Computed values

| Compound | Symmetry | Theory | Result |
|---|---|---|---|
| Eu2SiO4 | P21/c | r2SCAN | zz component of the Si electric-field-gradient tensor in its principal axis system 1.18 ×10²¹ V/m²; silicon electric field gradient (EFG) asymmetry parameter 0.61 |
| K₃PaTa₂O₉ | P-3m1 | r2SCAN | zz component of the Pa electric-field-gradient tensor in its principal axis system -11.2 ×10²¹ V/m²; protactinium electric field gradient (EFG) asymmetry parameter 0.00; zz component of the Ta electric-field-gradient tensor in its principal axis system 1.69 ×10²¹ V/m²; tantalum electric field gradient (EFG) asymmetry parameter 0.00; Ta quadrupolar coupling magnitude 130 MHz; highest-frequency Ta NQR line 27.8 MHz |
| ordered Zr₀.₅Ti₀.₅Sb | P2₁ | r2SCAN | zz component of the Zr electric-field-gradient tensor in its principal axis system 2.59 ×10²¹ V/m²; zirconium electric field gradient (EFG) asymmetry parameter 0.33; Zr quadrupolar coupling magnitude 11.0 MHz; highest-frequency Zr NQR line 3.24 MHz; zz component of the Ti electric-field-gradient tensor in its principal axis system 1.64 ×10²¹ V/m²; titanium electric field gradient (EFG) asymmetry parameter 0.29 |
| C₆H₇N₃OS | P-1 | r2SCAN+rVV10 | zz component of the O electric-field-gradient tensor in its principal axis system -13.6 ×10²¹ V/m²; oxygen electric field gradient (EFG) asymmetry parameter 0.58; O quadrupolar coupling magnitude 8.44 MHz; highest-frequency O NQR line 2.39 MHz; zz component of the S electric-field-gradient tensor in its principal axis system 20.3 ×10²¹ V/m²; sulfur electric field gradient (EFG) asymmetry parameter 0.73 |